Simulation summary

Mo2SSe2Te (P3m1, trigonal), P3m1 order with 23% unlike pairs by MACE-MPA-0+D3(BJ) (machine-learned potential) => E − E(P3m1 order, 31% unlike pairs) -2.690 meV atom⁻¹